* (101) face of alpha-cristobalite (SiO₂) bearing 4.9 fluorine atoms per square nanometer, surface F atom (bonded to Si; 0.5 Å below the surface's top heavy atom; one of 4 alike): r2SCAN on r2SCAN+rVV10 geometries net Bader charge of the fluorine atom in the ground state -0.83 e, F Bader charge (core-hole state, incl. hole charge) 0.00 e